DFT results

formula  space group  case  method  proportion of the equilibrium crystal habit covered by {021} faces [%]
CdSnAs₂  #55  face: (0 2 1)  r2SCAN+rVV10  3